Crystal; Symmetry; Functional; Refractive index extrapolated to infinite wavelength; High-frequency dielectric constant ε∞; Refractive index at a wavelength of 589 nm; Δn(λ → ∞); Birefringence at a wavelength of 589 nm; Direct absorption onset at α = 1 μm⁻¹ [eV]
RbHgV₂Br₈; C2/m; r2SCAN+U+rVV10 shifted to the HSE06 gap; 2.15; 4.64; 1.88; 0.090; 0.210; 0.99